First-principles data

compound	space group	method	result
TaVCo	Amm2	r²SCAN	single-crystal elastic constant C11 374 GPa; single-crystal elastic constant C12 144 GPa; single-crystal elastic constant C13 150 GPa; single-crystal elastic constant C22 315 GPa; single-crystal elastic constant C23 148 GPa; single-crystal elastic constant C33 309 GPa
Ti$_{4}$Cu$_{2}$In$_{5}$	P2/m	r²SCAN	single-crystal elastic constant C44 68.1 GPa; single-crystal elastic constant C55 54.5 GPa; single-crystal elastic constant C66 76.5 GPa; single-crystal elastic constant C15 -15.5 GPa; single-crystal elastic constant C25 -0.5 GPa; single-crystal elastic constant C35 3.8 GPa
Sc$_{3}$SiS$_{2}$	Immm	r²SCAN	single-crystal elastic constant C44 53.7 GPa; single-crystal elastic constant C55 89.5 GPa; single-crystal elastic constant C66 54.5 GPa
ZrTi$_{2}$Ni$_{3}$PdAs$_{4}$	Pm	r²SCAN	single-crystal elastic constant C46 0.9 GPa